Computed values

crystal; space group; case; method; density of states N(E) averaged over approximately E_F ± 0.4 eV [states/eV per atom]
TaV2N3 (tantalum vanadium nitride); P-6m2; O atom occupying a N lattice site (next to 6 V), 8.33% O doping; rSCAN; 0.135